With GGA-PBEsol, we obtain for Au2BiS3 [P21/c] an electron band mass of 1.18 m_0.
Calculations on HfSi3C4 [P3m1] (at 15 GPa) with LAK (remark: doubtful) yield an electron band mass of 0.81 m_0.
Calculations on Sr$_2$OBr$_2$ [Cmmm] with GGA-PBE yield an electron band mass of 0.33 m_0.
Calculations on In5GaP6 [P3m1] (+0.75% uniaxial strain along [0001]) with SCAN yield an electron band mass of 0.09 m_0.